r²SCAN+rVV10 gives a short-circuited metal-insulator-metal stack of W(110), monoclinic P21/c ZrO₂(001) and W(110) (8 cation planes thick, clamped to the polar phase's lattice, twofold axis a along the polar phase's long axis, bcc W strained to fit the film, abrupt single-domain model) (remark: not checked against measurements) a minimum in-plane principal strain applied to the electrode to match the film (positive for tension) of 0.8 % and a maximum in-plane principal strain applied to the electrode to match the film (positive for tension) of 2.6 %.
DFT-PBEsol predicts that Ga-doped layered hexagonal Al₀.₇₅Sc₀.₂₅N (16.7% of cation sites, layers held flat) (Al₂₈Sc₁₂Ga₈N₄₈ SQS supercell, one configuration, coherent with wurtzite (0001) at +3% biaxial strain) (remark: not checked against measurements) has a relative energy (wurtzite film = 0) of 121.1 meV per formula unit.
DFT-r2SCAN predicts that a free-standing (010) slab, 1.17 nm thick, of nickel monosilicide (Pnma, orthorhombic) (decomposed using atomic-sphere projections, conduction along [100] at 300 K, film of 7 atomic planes) has a relative contribution of atomic layer 1 from the top (nickel and silicon) to the ballistic conductance of 18.2 %, a relative contribution of atomic layer 2 from the top (nickel and silicon) to the ballistic conductance of 13.1 %, a relative contribution of atomic layer 3 from the top (nickel and silicon) to the ballistic conductance of 12.5 % and a relative contribution of atomic layer 4 from the top (nickel and silicon) to the ballistic conductance of 12.4 %.
rev-vdW-DF2//r²SCAN+rVV10 gives (cyclopentadienyl)tris(dimethylamido)hafnium adsorbed on a full inhibitor layer of trimethoxy(propyl)silane (bound by Si(nPr)(OMe)3 + H* → SiC5H13O2* + CH4O; 2.5 per nm²), less one molecule per cell, on amorphous HfO2 with 6.7 OH per nm² (1.19 nm² cell) (remark: not checked against measurements; one patch of a glass that a learned potential made) an E_ads of the molecule (negative = bound) of -0.92 eV.
PBEsol (partly with r²SCAN force constants) + T-matrix and Boltzmann transport predicts that the tungsten interstitial (Wᵢ) in carbon (Fd-3m, cubic) (defect conc. 1E20/cm³, charge 0) (remark: the same calculation in r2SCAN missed its lab check; from a small supercell, whose images affect the defect strongly) has a mean defect scattering rate of 4 THz phonons of 62 ns⁻¹, a mean defect scattering rate of 6 THz phonons of 780 ns⁻¹, a mean defect scattering rate of 8 THz phonons of 110 ns⁻¹, a mean defect scattering rate of 12 THz phonons of 82 ns⁻¹, a mean defect scattering rate of 16 THz phonons of 180 ns⁻¹ and a mean defect scattering rate of 24 THz phonons of 170 ns⁻¹.
r²SCAN-D4/SMD//B3LYP-D4 predicts that the process SiHF₃ + H₂O → SiF₃(OH) + H₂ in the aqueous phase (undissociated species, c = 1 mol/L, pure H2O as implicit solvent only) (remark: checked against only a few measurements) has a free energy of reaction ΔG_r (T = 25 °C) of -93.1 kJ mol⁻¹.
r²SCAN on r²SCAN+rVV10 geometries gives a C atom (in C5H13AlO; bonded to H, O and 2 C) of reacted AlMe2(OiPr) (turned into C5H13AlFO (with F from the slab, on Si)) on Si(100)-(2×1) with the dangling bond of every dimer atom saturated by one F (coverage = 0.85/nm2) (remark: other products may be lower) a C Bader charge (ground state) of 0.41 e.
LAK predicts that Na₂Ca₂Ta₃O₁₀ (I4/mmm, tetragonal) (r2SCAN-optimized geometry) has a ballistic conductance per unit area across the (001) plane of 0.00135 ×10¹⁵ S/m², a ballistic conductance per unit area across the (100) plane of 0.189 ×10¹⁵ S/m², a ballistic conductance per unit area across the (110) plane of 0.193 ×10¹⁵ S/m², a ballistic conductance per unit area across the (101) plane of 0.187 ×10¹⁵ S/m² and a ballistic conductance per unit area across the (111) plane of 0.192 ×10¹⁵ S/m².